DFT results

crystal & space group & case & functional & remark & magnetization M [μB per atom] & experiment \\
\hline
SnMnCl$_{6}$ & R3, rhombohedral & +1% biaxial strain in the (0001) plane & BLYP & - & 0.62 & - \\
Fe$_{2}$CoO$_{4}$ & Fd$\bar{3}$m, cubic & -3% biaxial strain in the (001) plane & DFT-PBE & - & 0.71 & unstrained Fe2CoO4 (spinel, Fd-3m): saturation moment per atom 0.529 μB (0 K) \\
SnAgPtMn & F$\bar{4}$3m, cubic & - & DFT-PBEsol & - & 1.00 & - \\
MnKP & P4/nmm, tetragonal & at 2 GPa & DFT (LDA) & not the ground state & 0.51 & - \\
NdOBr & Cmme, orthorhombic & +1.5% uniaxial strain along [100], other dimensions held & PBE0 & - & 0.00 & - \\
FeNaCs$_{2}$F$_{6}$ & Fm$\bar{3}$m, cubic & - & DFT-HSE06 & - & 0.50 & - \\
VS$_{2}$ & - & 2D sheet, +1.2% biaxial strain in its plane & DFT-r2SCAN & doubtful & 0.27 & - \\
MnBr$_{2}$ & P4$_{2}$/mnm, tetragonal & - & rev-vdW-DF2 & not the ground state & 1.67 & - \\
RuCaO$_{3}$ & I4/mcm, tetragonal & - & DFT-r2SCAN & - & 0.40 & - \\
VCaF$_{5}$ & C2/c, monoclinic & - & PBE+U & - & 0.00 & - \\
VHfO$_{4}$ & Cmmm, orthorhombic & +3% biaxial strain in the (001) plane & AM05 & - & 0.17 & - \\
As$_{2}$FeGaO$_{6}$ & R3, rhombohedral & on the lattice of Sb2FeGaO6 & revPBE & - & 0.50 & - \\
VZrBa$_{2}$O$_{6}$ & I4/mmm, tetragonal & - & DFT-r2SCAN & - & 0.10 & - \\
VPtTe4 & P2/m & - & DFT-PBE & - & 0.27 & - \\
Ni & - & -0.75% biaxial strain in the (001) plane & DFT-PBE & - & 0.65 & unstrained Ni (Fm-3m): saturation moment per atom 0.6 μB (bulk) \\
Cr$_{3}$Hf$_{4}$N$_{7}$ & C2/m, monoclinic & - & AM05 & - & 0.51 & - \\
CoMn & Pm$\bar{3}$m, cubic & -3% biaxial strain in the (111) plane & DFT (LDA) & - & 1.92 & - \\
CrCuAsCl & R3m, rhombohedral & - & DFT-PBE & - & 0.75 & - \\
NdPd2Si2 & I4/mmm, #139 & - & WC & - & 0.67 & - \\
Ni$_{3}$GeO$_{4}$ & Cm, monoclinic & -1% uniaxial strain along [001] & rev-vdW-DF2 & - & 0.47 & - \\
Zn$_{2}$MnCs$_{3}$F$_{9}$ & P6$_{3}$/mmc, hexagonal & - & DFT-r2SCAN & - & 0.33 & - \\
LaFe3CoB & P6/mmm & - & DFT-PBE & - & 1.13 & - \\
NiAs-type FeTe & - & +1% uniaxial strain along [0001] & DFT-r2SCAN & - & 1.05 & - \\
NiAl & P4/mmm & on the lattice of TiAl & DFT-PBEsol & - & 0.00 & - \\